Simulation summary

r2SCAN run on tetragonal BeTi2 (space group I4/mcm, tetragonal) finished: lowest optical vibration at Γ = 207 cm⁻¹, highest vibration at Γ, without the longitudinal shift = 793 cm⁻¹
r2SCAN+U+rVV10 run on CdMn2Br6 (space group P-31m) finished: mean electron effective mass = 0.45 m_e
r2SCAN+rVV10 run on tetragonal IK2Rb2 (space group P4/nmm, tetragonal) finished: formation energy = -0.7 eV/atom
r2SCAN+rVV10 run on BaCN2 (space group I4/mcm) finished: volume = 16 Å³/atom
r2SCAN+rVV10 run on tetragonal CdCs2H4 (space group I-4m2, tetragonal) finished: density = 3.71 g/cm³, cohesive energy = 1.91 eV/atom
r2SCAN run on triclinic Na2Ni3S4 (space group P1, triclinic) finished: volume = 18 Å³/atom
r2SCAN run on RbSiH3 (space group R3m) finished: net magnetic moment = 0.0 μB/atom
r2SCAN+rVV10 run on Li5Al6H4 (space group R-3m) finished: highest plasma frequency of any direction = 7.07 eV, difference between the highest and the lowest plasma frequency = 6.54 eV
r2SCAN run on monoclinic S3Sb2 (space group C2/m, monoclinic) finished: formation energy = -0.2 eV/atom; vs experiment: S3Sb2 (stibnite, Pnma): formation enthalpy -151.4 kJ/mol (298.15 K)
r2SCAN run on tetragonal Ac3LaSb2 (space group P-4m2, tetragonal) finished: volume = 37 Å³/atom
r2SCAN run on rhombohedral Bi2NiSe (space group R-3m, rhombohedral) finished: net magnetic moment = 0.0 μB/atom
r2SCAN+rVV10 run on hexagonal BaN4SrTh2 (space group P-6m2, hexagonal) finished: net magnetic moment = 0.0 μB/atom
r2SCAN+rVV10 run on monoclinic F2IRb (space group C2/m, monoclinic) finished: density = 4.16 g/cm³, cohesive energy = 3.04 eV/atom
HSE06 run on Ba7HfSn6O21 (space group R-3m) finished: volume = 14 Å³/atom
r2SCAN run on tetragonal Au4BaCd2 (space group I4/mmm, tetragonal) finished: net magnetic moment = 0.0 μB/atom
r2SCAN run on LiN (space group Pmmm) finished: density = 1.92 g/cm³, energy above competing phases = -43 meV/atom, cohesive energy = 3.57 eV/atom, states at Fermi level = 0.20 per eV per atom